Calculated properties

formula, space group, system, method, result
Mg6Ni5O12, "P3121, #152", temperature: 300, "Boltzmann equation in PET-OMat, on a structure that the potential relaxed and DFT didn't", "mean LTC at room temperature (phonon Boltzmann equation, machine-learned force field) 5.19 W/m·K; largest principal value of the lattice thermal conductivity tensor at room temperature (machine learning interatomic potential, phonon BTE) 5.41 W/m·K; κ_L along the lowest-κ direction at room temperature (MLIP, BTE) 4.75 W/m·K; lattice thermal conductivity anisotropy ratio κ_max/κ_min at room temperature (BTE, machine-learned potential) 1.14; direction-averaged LTC in the isotopically pure limit at room temperature (MLP-based phonon BTE) 5.25 W/m·K; MLIP-predicted mean relative line width of the phonon modes at room temperature from the Peierls-Boltzmann equation 2.56 %"
AuY, "Cmcm, #63", -, r2SCAN meta-GGA, root-mean-square Fermi speed ⟨v_F²⟩^(1/2) 4.36 10⁵ m/s; a-axis plasma energy ħω_p 4.11 eV; ω_p (E ∥ b) 3.45 eV; unscreened plasma frequency along c 3.78 eV
CNTi2, "R-3m, #166", -, r2SCAN meta-GGA, formation energy -1.50 eV atom⁻¹
Tl2CdSiTe4, I-42m, "temperature: 600, bands: hse06, carriers: electrons, doping: 19", phonons at Γ and the response to a field (r²SCAN+rVV10), AMSET input static dielectric constant ε_0 24.2; effective polar phonon frequency in energy units 9 meV